DFT results

ωB97M-V//r²SCAN+rVV10 gives the reaction Ga(HCOO)* + 2 F* → Ga vacancy + GaF2(HCOO)(g) at a top Ga atom (originally bonded to 3 F and 2 O) on fluorinated β-Ga₂O₃(010) with 11.6×10¹⁴ F/cm² (simulation cell with a 1.37 nm² cross-section parallel to the surface) (remark: not checked against measurements; the surface is metastable, as it has a lower form) a desorption energy of the etch product of 5.53 eV.
r²SCAN+rVV10 predicts that HfI4 adsorbed on a full inhibitor layer of (dimethylamino)trimethylsilane (bound by SiMe3(NMe2) → SiC5H14N* + ½ H2; 1.9 per nm²), less one molecule per cell, on bare Ru(0001) (1.57 nm² cell) has a shortest distance from the molecule's I to the surface's Ru of 2.71 Å, a shortest distance from the molecule's Hf to the surface's Ru of 2.46 Å, a height of the precursor's Hf above the undisturbed layer's top heavy atom of -2.5 Å and a net Bader charge of the adsorbed molecule of -0.05 e.
rev-vdW-DF2 gives SiF(CH₃)₃ adsorbed on the Ir(111) surface (remark: this method missed its lab check on binding energies) a harmonic free energy of adsorption at 10 Pa (200 °C) of 0.67 eV, a harmonic free energy of adsorption at 10 Pa (300 °C) of 0.89 eV and a harmonic free energy of adsorption at 10 Pa (400 °C) of 1.11 eV.
r²SCAN+rVV10 predicts that Zr(NMe2)4 adsorbed on hydroxylated monoclinic HfO2(-111), with 2.3 terminal OH and 2.3 bridging OH per nm² (coverage 0.76 per nm², reacted: split into ZrC6H18N3 (on Hf and O) and C2H7N (with H from the surface, unbound), 1 Zr-N bond opened) (remark: not checked against measurements; other products may be lower) has a reactive adsorption energy from the gas (negative if exothermic) of -4.16 eV.
r²SCAN with semicore states predicts that a Zn atom (bonded to 4 O at 1.93 to 2.05 Å) in a-InGaZnO₄ (low density, 5.53 g/cc) (pristine, quenched model 5) (remark: such values missed their lab check; a learned potential made the glass) has a quadrupole coupling C_Q of ⁶⁷Zn of 20.5 MHz.
r²SCAN+rVV10 predicts that monoclinic Hf₀.₅Zr₀.₅O₂, space group P21/c, with C substituted on 12.5% of the cation sublattice (fully relaxed Hf₁₄Zr₁₄C₄O₆₄ supercell, one special quasi-random structure) (remark: not checked against measurements) has an energy relative to the polar Pca21 phase of -26.7 meV per formula unit.
DD-r²SCAN predicts that a molybdenum interstitial in alpha-Al₂O₃ (most stable geometry for each charge state) (remark: not checked against measurements) has a relaxation volume (charge +2, Fermi level at the valence band top) of 18.9 Å³ and a relaxation volume (charge +2, Fermi level at the conduction band bottom) of 35.0 Å³.
transition-state theory on r²SCAN+rVV10 (no better than guessing on published processes) gives the initial uptake of bis(ethylcyclopentadienyl)ruthenium after the inhibitor aniline (100 Pa; a layer with a one-molecule gap in each cell wherever it stays) on bare Ru(0001) vs. methylated amorphous SiO₂ standing in for SiOCH, σ(Si-CH₃) = 2.8 nm⁻², σ(OH) = 1.4 nm⁻² (P_prec = 10 Pa) (remark: this method missed its lab check on sticking probabilities; first steps on ideal surfaces, not a film's selectivity; one patch of a glass that a learned potential made; the slab may have a lower form; this approach missed its lab check on selectivity; uptake on Ru(0001) may be too high; uptake on SiOCH is rough) a log10 of the uptake rate on Ru(0001) over that on SiOCH (250 °C) of 18.6 and a log10 of the uptake rate on Ru(0001) over that on SiOCH (350 °C) of 15.6.
r²SCAN on r²SCAN+rVV10 geometries gives the adsorbed product of the step O-H* + Ir(EtCp)(cod) → O-Ir(cod)* + EtCpH (cod = 1,5-cyclooctadiene) on α-cristobalite SiO₂(101) with 4.9 Q³ silanols/nm² (adsorbed at a surface density of 0.61 × 10¹⁴ per cm²) (remark: the product may have lower forms) a shift of the vacuum level by the adsorbate (relative to the adsorbate-free surface) of -0.47 eV.
r²SCAN+rVV10 predicts that wurtzite AlN with In on 8.33% of the cation sites ((0001) film at +3% biaxial strain, one quasi-random Al44In4N48 cell) has a mean Born effective charge of Al (perpendicular to c) of 2.56 e, a mean Born effective charge of Al (along c) of 2.73 e, a mean Born effective charge of In (perpendicular to c) of 2.65 e, a mean Born effective charge of In (along c) of 2.93 e, a mean Born effective charge of N (perpendicular to c) of -2.57 e and a mean Born effective charge of N (along c) of -2.75 e.
RPBE//rev-vdW-DF2 gives SiF₂N(CH₃)₂* → SiFN(CH₃)₂* + F* on the Si-terminated C54-TiSi₂(111) surface (remark: not checked against measurements) a reaction energy (each species adsorbed separately) of 0.69 eV.
HISS gives interstitial H in non-crystalline In-Zn oxide of metal ratio In:Zn = 5:1 (remark: a learned potential made the glass; not checked against measurements; some of its traps are shallow in r2SCAN, and may ionise in a larger cell) a standard deviation over samples of the transition level (+1/-1, between each charge's most stable site) of 0.28 eV.
HSE06 on r²SCAN+rVV10 geometries gives the polar Pca2₁ phase of Hf₀.₅Zr₀.₅O₂ with 6.25 cat.% Ga and F on 3.12% of anion sites (fully relaxed Hf₁₅Zr₁₅Ga₂O₆₂F₂ supercell, one special quasi-random structure) (remark: not checked against measurements) a theoretical band gap (counting any defect levels) of 5.71 eV.
harmonic transition-state theory on RPBE//rev-vdW-DF2 gives bond scission in CHNH* yielding HCN* + H* on Si-terminated TiSi(210) (axes chosen so that b < c < a) a log10 of the forward rate constant in s⁻¹ (200 °C) of 0.9, a log10 of the forward rate constant in s⁻¹ (300 °C) of 3.1, a log10 of the forward rate constant in s⁻¹ (400 °C) of 4.7 and a log10 of the backward rate constant in s⁻¹ (300 °C, per site at unit coverages) of 3.9.
RPBE//PBE0-D3(BJ) predicts that the gas-phase reaction Pt(CH3)2(CO)2 → Pt(CH3)2(CO) + CO (remark: not checked against measurements) has a reaction enthalpy at 298 K of 117.5 kJ/mol.
transition-state theory on r²SCAN+rVV10 predicts that the reaction MoO2Cl2 → MoO2Cl* + Cl* at a full inhibitor layer of 1,2,4-triazole (bound by triazole → C2H2N3* + ½ H2; 5.6 per nm²), less one molecule per cell, on bare TiN(100) (1.78 nm² cell, gas at 10 Pa) (remark: not checked against measurements; its electronic state is in doubt; with estimated vibrations) has a log10 of the prefactor of the reaction from the adsorbed state in s⁻¹ (400 °C) of 13.2 and a log10 of the rate constant of the reaction from the adsorbed state in s⁻¹ (400 °C) of 6.6.
DFT-r2SCAN predicts that the Σ85 (11 7 0)[001] symmetric tilt grain boundary in bcc W (remark: not checked against measurements) has a work of separation of 5.09 J/m².
DFT-r2SCAN gives Ga on Si's site next to interstitial Mn in diamond cubic Si in Fd-3m (in its lowest form at each charge) a lowest principal value of the elastic dipole (positive if it expands the crystal) (charge +1, Fermi level at the valence band top) of 6.1 eV, a middle principal value of the elastic dipole (positive if it expands the crystal) (charge +1, Fermi level at the valence band top) of 6.1 eV and a highest principal value of the elastic dipole (positive if it expands the crystal) (charge +1, Fermi level at the valence band top) of 7.3 eV.
BEEF-vdW on rescaled rev-vdW-DF2 geometries predicts that subsurface boron occupying an interstitial position in Al-terminated Al₃Ta(110) (B areal density 1.4 nm⁻², energetically preferred site in the top 2.15 Å of the solid) (remark: the same calculation in rev-vdW-DF2 missed its lab check on pure metals) has an absorption energy (B taken from gaseous BH3 minus 3/2 H2, negative if exothermic) of -0.02 eV and an energy relative to B on the surface of -0.78 eV.
DFT (LDA) gives TiO₂ in the rutile structure with Mg on 1 of the Ti sites and 1 O site left vacant in 8 formula units (epitaxial (001) film at a biaxial strain of +2%, most stable of the arrangements tested, Cm phase) (remark: not checked against measurements) a strain energy relative to the stress-free cell of 23.4 meV per formula unit and a mean in-plane stress (positive if tensile) of 5.8 GPa.
DFT-r2SCAN gives tetragonal (P42/nmc) HfO2 with Sm on 6.25% of the cation sites and compensating vacancies on 1.56% of the O sites (stress-free, one quasi-random Hf30Sm2O63 cell) (remark: the same calculation in r2SCAN+rVV10 missed its lab check; the tetragonal cell is distorted, and is tetragonal only on average) a mean static permittivity (at fixed strain) of 35.4, a lowest principal static permittivity (at fixed strain) of 23.9, a middle principal static permittivity (at fixed strain) of 37.1 and a highest principal static permittivity (at fixed strain) of 45.2.
r²SCAN+rVV10//rev-vdW-DF2 predicts that CH2NH adsorbed on Si-terminated Mo5Si3(110) (remark: the same calculation in rev-vdW-DF2 missed its lab check on binding energies) has a harmonic free energy of adsorption at 10 Pa (200 °C) of -1.03 eV, a harmonic free energy of adsorption at 10 Pa (300 °C) of -0.75 eV and a harmonic free energy of adsorption at 10 Pa (400 °C) of -0.47 eV.
PBE0-D3(BJ) on r²SCAN+rVV10 geometries predicts that one CH4 molecule in hydrogenated amorphous SiCN with 21 atomic percent hydrogen (simulated as Si₄₆N₃₂C₂₆H₂₈) (remark: not checked against measurements; the glass is a bond-switching model; for the intact gas, which may also react with the glass; in some cells counted from a lower form of the glass) has a barrier to diffusion (highest point of the easiest path through the glass, relative to the lowest site, median over 5 cells) of 2.55 eV.
r²SCAN+rVV10 predicts that Ti adatom on free-standing monolayer SnO (remark: the same atoms are lower as another defect; not checked against measurements) has a formation energy when neutral (from hcp Ti) of 2.00 eV.
LAK gives YPdSn in Pnma, orthorhombic (DFT-r2SCAN optimised structure, b_0 < a_0 < c_0) a ballistic conductance per area (across the (001) plane) of 0.321 ×10¹⁵ S/m², a ballistic conductance per area (across the (100) plane) of 0.387 ×10¹⁵ S/m², a ballistic conductance per area (across the (010) plane) of 0.476 ×10¹⁵ S/m², a ballistic conductance per area (across the (110) plane) of 0.447 ×10¹⁵ S/m², a ballistic conductance per area (across the (101) plane) of 0.368 ×10¹⁵ S/m² and a ballistic conductance per area (across the (011) plane) of 0.447 ×10¹⁵ S/m².
DFT-r2SCAN gives an O atom (bonded to 1 In and 2 Ga; 3.13 Å from the defect) at an O vacancy (charge 0; the missing O was bonded to 1 In and 2 Ga; nearest metals Ga at 1.6 Å, Ga at 1.7 Å, In at 2.2 Å, In at 3.3 Å and Ga at 3.5 Å) in amorphous In-Ga oxide (In:Ga = 1:2) (remark: such values missed their lab check; a learned potential made the glass) a quadrupole coupling C_Q of ¹⁷O of 4.63 MHz and a field-gradient asymmetry η of 0.69.
CCSD(T)//ωB97X-D3(BJ) gives the gas-phase electron-impact dissociative ionization e + GeCl(OH)₃ → GeCl(OH)₂⁺ + OH + 2e (remark: not checked against measurements) a thermochemical threshold energy at 0 K of 12.40 eV.
DFT-PBEsol predicts that randomly placed Hf vacancies in HfN in Fm-3m (5.8 per 100 lattice sites, or 12% of the Hf sites) has a shortest distance from Hf to the nearest Hf of 2.99 Å, a shortest distance from Hf to the nearest N of 1.99 Å and a shortest distance from N to the nearest N of 2.86 Å.
CCSD(T)//ωB97X-D3(BJ) gives dissociative ionization of gaseous BHCl₂ into BHCl + Cl⁺ + 2 e⁻ by electron impact (remark: not checked against measurements) a thermochemical threshold energy at 0 K of 18.08 eV.
transition-state theory on PBEsol with r²SCAN+rVV10's prefactor gives a single Cu adatom on the Ta_0.75Si_0.25 top layer of Ta(110) (remark: not checked against measurements; the added element's arrangement is assumed; the prefactor is assumed, and may be tenfold off) a rate per path of exchange with a surface atom (25 °C) of 18 s⁻¹, a rate per path of exchange with a surface atom (100 °C) of 3400 s⁻¹, a rate per path of exchange with a surface atom (250 °C) of 1.4e+06 s⁻¹ and a rate per path of exchange with a surface atom (400 °C) of 3.8e+07 s⁻¹.
rev-vdW-DF2 predicts that CH3C(C)C adsorbed on Rh(111) has a shortest bond from adsorbate C to surface Rh of 1.95 Å, a longest C-C bond length within the adsorbate of 1.50 Å and a C-H bond length within the adsorbate of 1.10 Å.
PBEsol (partly with r²SCAN force constants) + T-matrix and Boltzmann transport predicts that a mercury atom occupying a gallium lattice site in GaN (charge state -1, free-carrier scattering neglected, defect concentration 1 × 10²⁰ cm⁻³) (remark: the same calculation in r2SCAN missed its lab check on dopants that give free carriers; the defect's scattering is probably a little low; from a small supercell, whose images affect the defect strongly) has a mean phonon-defect scattering rate (1 THz) of 0.42 ns⁻¹, a mean phonon-defect scattering rate (1.5 THz) of 6.8 ns⁻¹, a mean phonon-defect scattering rate (2 THz) of 310 ns⁻¹, a mean phonon-defect scattering rate (3 THz) of 37 ns⁻¹, a mean phonon-defect scattering rate (4 THz) of 36 ns⁻¹ and a mean phonon-defect scattering rate (6 THz) of 54 ns⁻¹.